Calculated properties

Calculations on electrons as charge carriers in Bi₃ScO₆ (P2₁/c, #14) with HSE06 with spin–orbit coupling yield a maximum power factor divided by relaxation time at 300 K with a Seebeck coefficient magnitude of at least 100 μV/K of 2.9 ×10¹⁰ W/(m K² s).
With HSE06 with spin–orbit coupling, we obtain for hole transport in BaAlSiH (P3m1, #156) a maximum power factor divided by relaxation time at 300 K with a Seebeck coefficient magnitude of at least 100 μV/K of 8.8 ×10¹⁰ W/(m K² s).